| Crystal | Space group | System | Theory | Remark | Result |
|---|---|---|---|---|---|
| (0001) surface of β-Si₃N₄ bearing 6.0 chlorine atoms and 6.0 NH groups per square nanometer | - | (dimethylamino)trimethylsilane adsorbed, in-plane cell area 1.50 nm² | transition-state theory on optB88-vdW//r²SCAN+rVV10 | not checked against measurements | log10 of the rate constant of molecular desorption in s⁻¹ (150 °C) 10.9; log10 of the rate constant of molecular desorption in s⁻¹ (250 °C) 12.0; log10 of the rate constant of molecular desorption in s⁻¹ (350 °C) 12.7; log10 of the rate constant of molecular desorption in s⁻¹ (450 °C) 13.1 |
| Cu (copper) | Fm-3m, no. 225 | Si diffusion via vacancies, replacing copper, with a copper-site vacancy as its partner | r2SCAN | - | Bader charge of Si (at the transition state) 0.33 e; magnetic moment of Si (at the transition state) 0.0 μB; relaxation volume (at the transition state) -1.2 Å³; shortest Si-Cu distance (at the transition state) 2.28 Å |
| step in which adsorbed Ti(CH₃)Cl₂ and adsorbed AlH₃Cl react to give adsorbed TiH(CH₃)Cl₂ and adsorbed AlH₂Cl on Al-terminated Al₃Ti(110) | - | - | r²SCAN+rVV10//rev-vdW-DF2 | the same calculation in rev-vdW-DF2 missed its lab check; may include the slab's own magnetism | activation barrier from the separately adsorbed reactants 0.46 eV |
| tetragonal (P42/nmc) ZrO2 with Ba on 3.12% of the cation sites and compensating vacancies on 1.56% of the O sites | - | clamped to the polar phase's (001) plane at 0% biaxial strain, in its own lowest orientation, one quasi-random Zr31BaO63 cell | PBEsol | not checked against measurements; the tetragonal cell has distorted in this method | calculated band gap (counting any defect levels) 3.89 eV |
| SiMe3(NMe2) adsorbed on α-quartz SiO2(0001) with 9.7 geminal silanols per nm² | - | associative (non-dissociative) adsorption at 0.70 nm⁻² | RPBE-D3//r²SCAN+rVV10 | the same calculation in r2SCAN+rVV10 missed its lab check | adsorption energy (negative if bound) -0.73 eV |
| S substituting for Ni at the Σ3 (112)[1-10] symmetric tilt grain boundary in NiAl with the CsCl structure | - | 0.80 nm² per solute atom | r2SCAN | not checked against measurements | segregation energy from a substitutional site in bulk NiAl (negative if bound) (most stable site) -0.79 eV |
| single oxygen vacancy with an added SH unit near the amorphous HfO₂/amorphous In₂O₃ heterointerface | - | z = 0.6 Å into amorphous In₂O₃, with z = 0 at interface 1 | HSE06 | one site in one model; the passivant doesn't stay bonded at the defect; not checked against measurements | binding energy (positive if bound) relative to a free SH radical (charge +1 before and after) 3.01 eV |
| gaseous CrOF2 | - | name: difluorooxochromium | PBE0-D3(BJ)//ωB97X-D3(BJ) | not checked against measurements; the double hybrid and the other functionals disagree | anion vertical detachment energy 2.84 eV |
| the aqueous cleavage of the Si-N bond of Si(NH2)2F-NHSiH3 (a cluster model of silicon nitride) by water | - | 4 further explicit waters, in pure water, associative path | ωB97M-V/C-PCM//B3LYP-D4 | this method missed its lab check; the change with temperature is unreliable; ωB97M-V's Si-N barriers are far below those from measured etch rates | log10 of the Eyring rate per bond in s⁻¹ (80 °C, in pure water) 1.8; log10 of the Eyring rate per bond in s⁻¹ (160 °C, in pure water) 1.9 |
| HfO₂ (hafnium dioxide) | Pca2₁, no. 29 | N substituting for O, charge +2, spin 1/2, on the O site with 3 Hf at a mean 2.10 Å, about C1 symmetry, nucleus: Hf with 7 O at 2.08 to 2.28 Å, 3.08 Å from the atom with the most spin | HSE06 | the electron may be partly the host's own | net spin on the atom (in its Voronoi cell) 0.008 electrons; net s spin on the atom (in its PAW sphere) 0.001 electrons; net p spin on the atom (in its PAW sphere) 0.001 electrons; net d spin on the atom (in its PAW sphere) 0.006 electrons |
| Co(CO)(NO) adsorbed on Co/Si-terminated CoSi2(110) | - | - | RPBE//rev-vdW-DF2 | the same calculation in rev-vdW-DF2 missed its lab check | formation energy (against Co(s), CH4(g), H2O(g), NH3(g) and H2(g)) 3.92 eV |
| gas-phase DEA reaction C₂F₅COF + e⁻ → CF₃CFCFO⁻ + F | - | parent molecule: pentafluoropropionyl fluoride | ωB97M-V//ωB97X-D3(BJ) | not checked against measurements | thermochemical threshold energy at 0 K 1.56 eV |
| gaseous AsH2(NH2) | - | name: aminoarsine | binary-encounter-Bethe (BEB) theory on Hartree-Fock orbitals with an ωB97M-V threshold | not checked against measurements | electron-impact ionization rate coefficient (Maxwellian electrons, kT = 2 eV) 2.5e-16 m³/s; electron-impact ionization rate coefficient (Maxwellian electrons, kT = 3 eV) 1.9e-15 m³/s; electron-impact ionization rate coefficient (Maxwellian electrons, kT = 5 eV) 1.1e-14 m³/s; electron-impact ionization rate coefficient (Maxwellian electrons, kT = 10 eV) 5.5e-14 m³/s |
| bare molybdenum(110) | - | reaction ZnEt2 → C4H9Zn* + H* (by C-H scission; ZnEt2 = diethylzinc), in-plane cell area 1.12 nm² | RPBE//r²SCAN+rVV10 | not checked against measurements; other bonds change too | reaction energy (from the separated reactants to the adsorbed products, with the surface annealed) -1.48 eV |
| gas-phase reaction Al(CH3)2Br → Al(CH3)Br + CH3 | - | - | a collision-limit estimate on ωB97M(2)//PBE0-D3(BJ) with Lindemann falloff | not checked against measurements | log10 of an upper bound on the rate constant in s⁻¹ (300 °C, in 100 Pa of N2) -13.9 |
| gas-phase ion-pair dissociation e⁻ + IrBr₄ → IrBr₃⁺ + Br⁻ + e⁻ | - | - | B2GP-PLYP-D3(BJ)//ωB97X-D3(BJ) | not checked against measurements; a ground state's spin is unsure | thermochemical threshold energy at 0 K 7.70 eV |
| carbon-doped oxide (SiCOH) with one CH3 for every three Si (amorphous Si₃₀C₁₀O₅₅H₃₀ model) | - | reaction Si-CH3 + H2 → Si-H + CH4 of one molecule with one Si-CH3 bond, at the saddle point for one representative bond, initial d(Si–C) = 1.83 Å, attacked Si bound to 3 O + 1 C, leaving C to 3 H + 1 Si, initial angles to the bond at C = 109°, 111°, 113° | r²SCAN+rVV10 | the glass is a bond-switching model; other bonds change too | Bader charge of the attacked Si 3.18 e; Bader charge of the leaving C -0.52 e; Bader charge of the molecule's attacking H -0.55 e; Bader charge of the transferred H 0.14 e |
| P21/c monoclinic phase of Hf₀.₅Zr₀.₅O₂ with Yb dopants at 12.5% of cation sites and charge-neutralizing O vacancies at 3.12% of sites | - | no applied stress, one SQS realization with cell contents Hf₁₄Zr₁₄Yb₄O₆₂ | r²SCAN+rVV10 | - | mean Bader charge of Yb 2.21 e; mean Bader charge of Hf 2.71 e; mean Bader charge of Zr 2.67 e; mean Bader charge of O -1.36 e |
| 4H-carborundum | - | I substituting for C, 4H, hex. C site, net charge +3, excl. free-carrier scattering, orientation avg. | HSE06 (partly with r²SCAN force constants) + T-matrix and Boltzmann transport | the same calculation in r2SCAN missed its lab check on dopants that give free carriers; the defect's scattering is probably a little low; from a small supercell, whose images affect the defect strongly | lattice thermal conductivity at 300 K (1e17 defects/cm³) 463 W/(m K); lattice thermal conductivity at 300 K (1e18 defects/cm³) 422 W/(m K); lattice thermal conductivity at 300 K (1e19 defects/cm³) 311 W/(m K); lattice thermal conductivity at 300 K (1e20 defects/cm³) 142 W/(m K) |
| 1T-hafnium disulphide | - | Li interstitial | r²SCAN+rVV10 with HSE06 band edges | a lower state may be missing | highest stable charge 1 e; lowest stable charge 0.00 e |
| dissociation of adsorbed CHNH into adsorbed CH and NH on the Si-terminated TaSi₂(10-12) surface | - | - | harmonic transition-state theory on RPBE//rev-vdW-DF2 | the surface itself rearranges | log10 of the backward rate constant in s⁻¹ (300 °C, per site at unit coverages) -2.3 |
| interstitial H in amorphous In2O3 | - | 180-atom sample no. 7 | DD-PBE0 | a learned potential made the glass; not checked against measurements; corrected for the glass's own relaxation | transition level below conduction band (+1/-1, between each charge's most stable site, counting only the hydride at -1) -1.10 eV; transition level below conduction band (+1/-1, between each charge's most stable site) -0.63 eV |
| interstitial S inside the layer in free-standing monolayer WS2 (2H) under 4% biaxial tension | - | - | r²SCAN+rVV10 + SOC | the same atoms are lower as another defect; one charge is never the lowest in HSE06 (negative U); such values missed their lab check | transition level above valence band (0/-1) 1.50 eV; transition level below conduction band (0/-1) -0.51 eV; transition level relative to the vacuum level (0/-1) -4.17 eV |
| clean (0001) surface of ruthenium | - | C atom (in C8H10ORu; bonded to 2 H, C and Ru) of reacted RuCpEt(CO)2 (split into C8H10ORu (on Ru) and CO (on Ru)), coverage = 0.99/nm2 | RPBE ΔSCF on r²SCAN+rVV10 geometries | its lab check passed, but had no case like this; other products may be lower | core-level C 1s binding energy (from the Fermi level, calibrated to one measured line) 283.37 eV |